[r²SCAN] orthorhombic Ti4N (Cmmm, No. 65): nearest-neighbour bond length d(Ti–N) = 2.06 Å
[r²SCAN] orthorhombic CaEuO(BO3) (Pnma, No. 62): cell volume per atom = 13.4 A^3/atom
[r2SCAN+rVV10] tetragonal FrKPo4 (P4/mmm, No. 123): polonium 6p density of states at the Fermi energy per eV per polonium atom = 0.45
[r2SCAN+rVV10] monoclinic ordered Cs0.25Li0.75I (Pm, No. 6): mean Bader atomic volume of cesium = 40.7 Å³, mean Bader atomic volume of lithium = 4.1 Å³, mean Bader atomic volume of iodine = 58.3 Å³
[r²SCAN] AgScTiS4 (Imma): modulus of rigidity = 26.0 GPa, Young's modulus E = 70.3 GPa, Poisson ratio (ν) = 0.35, mass density = 3.78 g/cm^3, inverse volume compressibility = 78.9 GPa, universal anisotropy = 0.69
[r2SCAN+U] trigonal SrAlPuO6 (P-31c, No. 163): cell volume per atom = 14.0 A^3/atom
[HSE] RbTlCu2Cl4 (I222): calculated smallest direct gap = 4.25 eV, calculated E_g (with SOC) = 3.44 eV, calculated direct band gap with SOC = 3.47 eV
[r²SCAN] orthorhombic Nb3Co3Ir2 (Pmmm, No. 47): unscreened plasma frequency = 3.18 eV, root-mean-square Fermi velocity = 2.82 ×10⁵ m/s, resistivity–mean free path product (ρλ) = 16.3 ×10⁻¹⁶ Ω m², min. plasma freq. = 2.30 eV, maximum plasma frequency = 3.77 eV, ρλ product along the best axis = 12.0 ×10⁻¹⁶ Ω m²